Computed values

Crystal, Symmetry, Functional, Result
Ti5Ru6Al, Immm, r2SCAN meta-GGA, ⟨q_Bader⟩(Ti) 1.46 e; ⟨q_Bader⟩(Ru) -1.52 e; ⟨q_Bader⟩(Al) 1.82 e
triclinic RbMnSn2Cl8, No. 2, r2SCAN+U+rVV10, volume per atom 27.1 Å³ per atom
rhombohedral LaY2Pd2Al7, No. 166, r2SCAN meta-GGA, Pd 4d orbital occupancy per atom 9.3; occupied Pd 4d band center relative to the Fermi level -3.57 eV; Al 3p orbital occupancy per atom 2.2; occupied Al 3p band center relative to the Fermi level -3.05 eV
Sr2NiNbO6, C2/m, r2SCAN+U, Ni NQCC (absolute value) 1.36 MHz; highest Ni NQR frequency 0.686 MHz; EFG tensor eigenvalue Vzz for Nb -0.33 ×10²¹ V/m²; niobium electric field gradient (EFG) asymmetry parameter 0.16; Nb NQCC (absolute value) 2.52 MHz; highest Nb NQR frequency 0.419 MHz
rhombohedral Li2SrMnCl6, No. 146, r2SCAN+U, Mn NQCC (absolute value) 1.67 MHz; highest Mn NQR frequency 0.500 MHz
monoclinic Ba3RhGa3, No. 12, r2SCAN meta-GGA, formation energy per atom -0.47 eV/atom
LaNiCuAl, R3m, r2SCAN meta-GGA, lightness in the CIE L*a*b* color space 79; a* 4; CIE b* 5; CIELAB chroma 6
rhombohedral Rb2LiRhF6, No. 166, r2SCAN meta-GGA, computed minimum direct band gap 2.60 eV
trigonal RbCaSbCl6, No. 149, r2SCAN + spin-orbit coupling, VB spin splitting 9 meV; conduction-band spin splitting 270 meV
monoclinic Rb3La2YSe6, No. 12, r2SCAN+rVV10, mean Bader basin volume V_Bader of Rb 28.9 Å^3; mean Bader basin volume V_Bader of La 22.3 Å^3; mean Bader basin volume V_Bader of Y 15.7 Å^3; mean Bader basin volume V_Bader of Se 40.5 Å^3
orthorhombic RbSrRhF6, No. 74, r2SCAN + spin-orbit coupling, ΔSO 0.15 eV; VB spin splitting 0.00 meV; spin-splitting parameter α of the valence band 0.00 eV Å; conduction-band spin splitting 0.00 meV; conduction band spin splitting parameter αc 0.00 eV Å
orthorhombic NiAgIn, No. 63, r2SCAN meta-GGA, reflectivity at 450 nm 49 %; reflectivity at 550 nm 48 %; reflectivity at 633 nm 48 %; reflectivity at 650 nm 49 %
trigonal SrInPuCl6, No. 163, r2SCAN+U, nearest-neighbour bond length d(Pu–Cl) 2.74 Å; nearest-neighbour bond length d(Sr–Cl) 2.90 Å; nearest-neighbour bond length d(In–Cl) 3.21 Å
tetragonal SrGdFe4C4, No. 123, r2SCAN meta-GGA, "absorption cross section per particle volume (C_abs/V) for a small sphere immersed in water, 400 to 700 nm 20 μm²/μm³; absorption cross section per particle volume (C_abs/V) for a small sphere immersed in water, 700 to 1350 nm 6.5 μm²/μm³"
tetragonal Ir4PtIn5, No. 123, r2SCAN meta-GGA, 5d-projected local density of states at the Fermi level per eV per platinum atom 0.27; 5d-projected local density of states at the Fermi level per eV per iridium atom 0.37; 5s-projected local density of states at the Fermi level per eV per indium atom 0.022; 5p-projected local density of states at the Fermi level per eV per indium atom 0.14
tetragonal Mg2InTaN4, No. 121, r2SCAN meta-GGA, rate of change of the band gap with pressure 40.7 meV/GPa; computed slope of Eg versus the natural logarithm of volume -5.68 eV; computed hydrostatic deformation potential of the lowest direct gap (dE/d ln V) -4.21 eV; K 140 GPa
tetragonal LiHf2Al9, No. 123, r2SCAN meta-GGA, ρλ along the worst axis 14.8 ×10⁻¹⁶ Ω m²
K5AgI6, C2/m, r2SCAN+rVV10, ⟨q_Bader⟩(K) 0.82 e; ⟨q_Bader⟩(Ag) 0.45 e; ⟨q_Bader⟩(I) -0.76 e
monoclinic Na4NiRuO6, No. 5, r2SCAN+U, mean Bader basin volume V_Bader of Na 7.5 Å^3; mean Bader basin volume V_Bader of Ni 8.4 Å^3; mean Bader basin volume V_Bader of Ru 10.0 Å^3; mean Bader basin volume V_Bader of O 13.5 Å^3
cubic ThOs2, No. 227, r2SCAN meta-GGA, wavelength of the dip in R(λ) 510 nm; reflectivity at the dip wavelength 50 %
LiMgAsO4, Pnma, r2SCAN meta-GGA, VB1–VB2 splitting 0.00 eV
hexagonal NbSn2, No. 180, r2SCAN meta-GGA, wavelength of the dip in R(λ) 400 nm; reflectivity at the dip wavelength 48 %
monoclinic Sr2ZnIn2, No. 12, r2SCAN meta-GGA, C46 1.7 GPa
Na2LiBiCl6, R3, r2SCAN+rVV10, nearest-neighbour bond length d(Li–Cl) 2.52 Å; nearest-neighbour bond length d(Bi–Cl) 2.69 Å; nearest-neighbour bond length d(Na–Cl) 2.71 Å